Calculated properties

DFT-HSE06 gives AuCa2O2I (R-3m, No. 166) (+1.5% biaxial strain in the (10-10) plane, other dimensions held) a threshold energy for strong absorption (10 per micrometer) of 4.229 eV, a R at 589 nm of 12.83 %, a real part of the complex refractive index at 589 nm of 2.116, an imaginary part of the refractive index at 589 nm of 0.000, a real part of the complex refractive index at 193 nm of 2.319 and an imaginary part of the refractive index at 193 nm of 1.193. DFT-r2SCAN gives ZnRu5Hf4 (P4/mmm, No. 123) (at 5 GPa) a lattice parameter a of 3.191 Å, a c-axis lattice parameter of 15.50 Å, a density of 13.51 g cm⁻³, a ⟨d_NN⟩ of 2.712 Å, a min. Zn–1NN distance of 2.654 Å and a maximum first-shell Zn–neighbour separation r_max of 3.191 Å. BEEF-vdW predicts that V5Ir (Cmmm) (at 8 GPa) has a R at 589 nm of 61.44 %, a real part of the complex refractive index at 589 nm of 3.443, an imaginary part of the refractive index at 589 nm of 3.996, a real part of the complex refractive index at 193 nm of 1.050 and an imaginary part of the refractive index at 193 nm of 2.553. DFT-r2SCAN gives SrMg2Sb2O8 (P-3) a density of 3.760 g cm⁻³, a ⟨d_NN⟩ of 1.926 Å and a lattice parameter a of 5.677 Å. r²SCAN+D4 gives As2STe2 (P2/m) a harmonic mean of the directional hole effective masses of 0.339 m_0. MACE-MPA-0 (machine-learned potential) predicts that CoRu3WTi3 (P4mm, No. 99) has a formation energy per atom of -0.5 eV atom⁻¹. DFT-HSE06 predicts that Al2NiTi (P4/mmm, No. 123) has a N(E) within ~0.2 eV of E_F of 0.296 states/eV per atom and an average Fermi velocity of 6.760 10⁵ m/s. DFT (LDA) gives RuRhFe2P4 (Pm) (remark: doubtful: it includes the strain energy of another functional's geometry) a formation energy per atom of -0.7 eV atom⁻¹.